Calculated properties

At the HISS level, the Al_Zr defect in ordered Hf0.5Zr0.5O2 (Pc) (net spin 1 μB at charge 0 and 0 μB at charge -1) (remark: the same atoms are lower as another defect; the host also self-traps holes; such barriers missed their lab check, and real ones can be far lower) shows an Eb,p (classical, CC diagram, q = -1 before capture) of 0.00 eV and a nonradiative hole capture barrier in the Marcus approximation, charge state -1 before capture of 0.00 eV.
At the DD-r2SCAN level, the Si_i defect in c-elemental silicon (net spin 1 μB at charge +1 and 0 μB at charge 0, in a metastable form at charge 0) (remark: one charge is never the lowest (negative U); one vibration describes it poorly; from an extrapolated curve; such barriers missed their lab check, and real ones can be far lower) shows a ΔEb for electron capture, q = +1 (classical, from potential energy curves along the configuration coordinate) of 0.21 eV and an Eb,p (classical, CC diagram, q = 0 before capture) of 0.04 eV.
At the HSE level, the N_O defect in hexagonal lanthanum sesquioxide (P-3m1) (net spin 0 μB at charge +7 and 1 μB at charge +6, in a metastable form at charge +7) (remark: it has rearranged away from the named sites; a lower electronic state was found; one charge is never the lowest (negative U); an unsure charge correction; one charge would lose its carrier to a band; the carrier changes its orbital on the way; the host also self-traps holes; such barriers missed their lab check, and real ones can be far lower) shows an Eb,p (classical, CC diagram, q = +6 before capture) of 0.45 eV and a nonradiative hole capture barrier in the Marcus approximation, charge state +6 before capture of 0.40 eV.
According to r²SCAN, the C_i–P_C complex in 4H-carborundum (P63mc) (on the hexagonal site of C, net spin 0 μB at charge +1 and 1 μB at charge 0) (remark: may be a broken-symmetry spin state; it has rearranged away from the named sites; the carrier moves to other atoms on the way, and a lower barrier may exist; such barriers missed their lab check, and real ones can be far lower) has an Eb,p (classical, CC diagram, q = 0 before capture) of 0.44 eV.
According to DD-r2SCAN, interstitial H next to interstitial O in monoclinic HfO2 (P21/c) (net spin 0 μB at charge +1 and 1 μB at charge 0, in a metastable form at charge 0) (remark: a lower electronic state was found; one charge is never the lowest (negative U); from an extrapolated curve; such barriers missed their lab check, and real ones can be far lower) has a ΔEb for electron capture, q = +1 (classical, from potential energy curves along the configuration coordinate) of 0.01 eV and a non-radiative electron-capture barrier by Marcus theory, starting from charge state +1 of 0.00 eV.
According to HSE, Tc on Ti's site in tetragonal SrTiO3 (I4/mcm) (net spin 0 μB at charge +3 and 1 μB at charge +2) (remark: the carrier changes its orbital on the way; depends on the cell's size; may include a distortion of the host itself; from an extrapolated curve; such barriers missed their lab check, and real ones can be far lower) has a ΔEb for electron capture, q = +3 (classical, from potential energy curves along the configuration coordinate) of 0.50 eV.
At the HISS level, Si on As's site next to a vacancy of As in zinc-blende GaAs (F-43m) (net spin 0 μB at charge +2 and 1 μB at charge +1) (remark: one charge is never the lowest (negative U); from an extrapolated curve; such barriers missed their lab check, and real ones can be far lower) shows an Eb,p (classical, CC diagram, q = +1 before capture) of 0.00 eV.
At the DD-r2SCAN level, the V_O–Ca_Ga complex in beta-gallium sesquioxide (C2/m) (on the O site with 3 Ga neighbours at a mean 1.91 Å and the Ga site with 6 O neighbours at a mean 2.00 Å, net spin 1 μB at charge +2 and 0 μB at charge +1, in a metastable form at charge +2) (remark: the carrier changes its orbital on the way; the host also self-traps holes; from an extrapolated curve; such barriers missed their lab check, and real ones can be far lower) shows an Eb,p (classical, CC diagram, q = +1 before capture) of 0.01 eV.
At the HISS level, the Cu_Ti defect in anatase (titanium(IV) oxide) (net spin 3 μB at charge 0 and 2 μB at charge -1) (remark: the same atoms are lower as another defect; a real capture probably passes through an excited state; from an extrapolated curve; such barriers missed their lab check, and real ones can be far lower) shows a ΔEb for electron capture, q = 0 (classical, from potential energy curves along the configuration coordinate) of 1.66 eV.
At the HISS level, Mg on Si's site next to Ti on Si's site in β-Si3N4 (P63/m) (net spin 0 μB at charge -2 and 1 μB at charge -3) (remark: the pair isn't bound at some charges; such barriers missed their lab check, and real ones can be far lower) shows a ΔEb for electron capture, q = -2 (classical, from potential energy curves along the configuration coordinate) of 0.11 eV and a non-radiative electron-capture barrier by Marcus theory, starting from charge state -2 of 0.10 eV.
At the HSE level, the V_In–Mg_In complex in bixbyite diindium trioxide (on the In site with 6 O neighbours at a mean 2.18 Å and the In site with 6 O neighbours at a mean 2.19 Å, net spin 3 μB at charge +1 and 2 μB at charge 0) (remark: the same atoms are lower as another defect; the carrier changes its orbital on the way; such barriers missed their lab check, and real ones can be far lower) shows a ΔEb for electron capture, q = +1 (classical, from potential energy curves along the configuration coordinate) of 0.14 eV and a non-radiative electron-capture barrier by Marcus theory, starting from charge state +1 of 0.26 eV.
According to HISS, the Sr_Zr defect in baddeleyite (zirconium(IV) oxide) (net spin 1 μB at charge -1 and 0 μB at charge -2) (remark: one charge is never the lowest (negative U); the host also self-traps holes; from an extrapolated curve; such barriers missed their lab check, and real ones can be far lower) has an Eb,p (classical, CC diagram, q = -2 before capture) of 0.00 eV.
At the r²SCAN level, the V_O–C_Si complex in quartz (silicon(IV) oxide) (P3221) (net spin 0 μB at charge -2 and 1 μB at charge -3, in a metastable form at charge -2) (remark: it has rearranged away from the named sites; an unsure charge correction; one vibration describes it poorly; such barriers missed their lab check, and real ones can be far lower) shows a ΔEb for electron capture, q = -2 (classical, from potential energy curves along the configuration coordinate) of 1.29 eV.
At the HSE level, the C_O defect in sapphire (aluminum(III) oxide) (net spin 1 μB at charge +5 and 0 μB at charge +4, in a metastable form at charge +4) (remark: it has rearranged away from the named sites; one charge is never the lowest (negative U); the same atoms are lower as another defect; an unsure charge correction; such barriers missed their lab check, and real ones can be far lower) shows an Eb,p (classical, CC diagram, q = +4 before capture) of 0.28 eV and a nonradiative hole capture barrier in the Marcus approximation, charge state +4 before capture of 0.27 eV.
At the r²SCAN level, Zn on Al's site next to interstitial H in wurtzite AlN (P63mc) (net spin 1 μB at charge -1 and 0 μB at charge -2) (remark: one charge is never the lowest (negative U); the pair isn't bound at some charges; such barriers missed their lab check, and real ones can be far lower) shows a ΔEb for electron capture, q = -1 (classical, from potential energy curves along the configuration coordinate) of 0.19 eV, a non-radiative electron-capture barrier by Marcus theory, starting from charge state -1 of 0.33 eV and a nonradiative hole capture barrier in the Marcus approximation, charge state -2 before capture of 0.23 eV.
At the DD-r2SCAN level, the Mn_Si defect in sinoite (disilicon dinitride oxide) (net spin 3 μB at charge 0 and 4 μB at charge -1) (remark: such barriers missed their lab check, and real ones can be far lower) shows an Eb,p (classical, CC diagram, q = -1 before capture) of 1.04 eV and a nonradiative hole capture barrier in the Marcus approximation, charge state -1 before capture of 0.61 eV.
At the DD-r2SCAN level, the P_Se defect in zinc blende ZnSe (F-43m) (net spin 0 μB at charge +1 and 1 μB at charge 0) (remark: one vibration describes it poorly; from an extrapolated curve; such barriers missed their lab check, and real ones can be far lower) shows an Eb,p (classical, CC diagram, q = 0 before capture) of 0.30 eV.
At the r²SCAN level, the N_i–In_Ga complex in alpha-gallium mononitride (net spin 1 μB at charge 0 and 0 μB at charge -1) (remark: the pair isn't bound at some charges; such barriers missed their lab check, and real ones can be far lower) shows a ΔEb for electron capture, q = 0 (classical, from potential energy curves along the configuration coordinate) of 0.09 eV, a non-radiative electron-capture barrier by Marcus theory, starting from charge state 0 of 0.08 eV, an Eb,p (classical, CC diagram, q = -1 before capture) of 0.85 eV and a nonradiative hole capture barrier in the Marcus approximation, charge state -1 before capture of 0.51 eV.
At the HISS level, the Tc_Ge defect in argutite (germanium(IV) oxide) (net spin 2 μB at charge +1 and 3 μB at charge 0) (remark: such barriers missed their lab check, and real ones can be far lower) shows a ΔEb for electron capture, q = +1 (classical, from potential energy curves along the configuration coordinate) of 1.45 eV, a non-radiative electron-capture barrier by Marcus theory, starting from charge state +1 of 1.65 eV and a nonradiative hole capture barrier in the Marcus approximation, charge state 0 before capture of 0.07 eV.
At the HSE level, the Hg_Sn defect in rutile tin(IV) oxide (net spin 1 μB at charge -1 and 0 μB at charge -2) (remark: from an extrapolated curve; such barriers missed their lab check, and real ones can be far lower) shows an Eb,p (classical, CC diagram, q = -2 before capture) of 0.81 eV.
At the DD-r2SCAN level, Li on Zn's site next to N on O's site in InGaZnO4 (P2/m) (with its cations ordered, on the O site with 2 Ga + 2 Zn neighbours at a mean 2.03 Å, net spin 0 μB at charge 0 and 1 μB at charge -1, in a metastable form at charge 0) (remark: one charge is never the lowest (negative U); a lower electronic state was found; such barriers missed their lab check, and real ones can be far lower) shows a ΔEb for electron capture, q = 0 (classical, from potential energy curves along the configuration coordinate) of 1.60 eV, a non-radiative electron-capture barrier by Marcus theory, starting from charge state 0 of 2.28 eV, an Eb,p (classical, CC diagram, q = -1 before capture) of 0.01 eV and a nonradiative hole capture barrier in the Marcus approximation, charge state -1 before capture of 0.01 eV.
At the HISS level, the Ti_Mg defect in cubic magnesium monoxide (Fm-3m) (net spin 1 μB at charge +1 and 2 μB at charge 0) (remark: the carrier changes its orbital on the way; from an extrapolated curve; such barriers missed their lab check, and real ones can be far lower) shows a ΔEb for electron capture, q = +1 (classical, from potential energy curves along the configuration coordinate) of 0.16 eV.
According to r²SCAN, the V_Ge–B_Ge complex in alpha-germanium (net spin 1 μB at charge -2 and 0 μB at charge -3) (remark: the pair isn't bound at some charges; less sure for a partly filled level; depends on the cell's size; one charge would lose its carrier to a band; such barriers missed their lab check, and real ones can be far lower) has a ΔEb for electron capture, q = -2 (classical, from potential energy curves along the configuration coordinate) of 0.05 eV, a non-radiative electron-capture barrier by Marcus theory, starting from charge state -2 of 0.05 eV and a nonradiative hole capture barrier in the Marcus approximation, charge state -3 before capture of 1.23 eV.
At the HISS level, the Zn_Y defect in bixbyite yttrium sesquioxide (on the Y site with 6 O neighbours at a mean 2.28 Å, net spin 1 μB at charge 0 and 0 μB at charge -1) (remark: the same atoms are lower as another defect; the host also self-traps holes; from an extrapolated curve; such barriers missed their lab check, and real ones can be far lower) shows an Eb,p (classical, CC diagram, q = -1 before capture) of 0.03 eV.
At the HSE level, the Pt_Ga defect in zinc blende gallium monophosphide (net spin 2 μB at charge +1 and 3 μB at charge 0) (remark: the spin is unsure; from an extrapolated curve; such barriers missed their lab check, and real ones can be far lower) shows an Eb,p (classical, CC diagram, q = 0 before capture) of 0.07 eV.
At the HISS level, the O_As defect in zinc blende aluminium arsenide (net spin 1 μB at charge 0 and 0 μB at charge -1) (remark: one vibration describes it poorly; such barriers missed their lab check, and real ones can be far lower) shows a ΔEb for electron capture, q = 0 (classical, from potential energy curves along the configuration coordinate) of 0.01 eV, a non-radiative electron-capture barrier by Marcus theory, starting from charge state 0 of 0.02 eV and a nonradiative hole capture barrier in the Marcus approximation, charge state -1 before capture of 0.21 eV.
At the HSE level, Ga on Si's site next to interstitial H in zinc-blende SiGe (F-43m) (an ordered alloy, net spin 1 μB at charge -1 and 0 μB at charge -2, in a metastable form at charge -1) (remark: one charge is never the lowest (negative U); the pair isn't bound at some charges; depends on the cell's size; from an extrapolated curve; such barriers missed their lab check, and real ones can be far lower) shows an Eb,p (classical, CC diagram, q = -2 before capture) of 0.50 eV.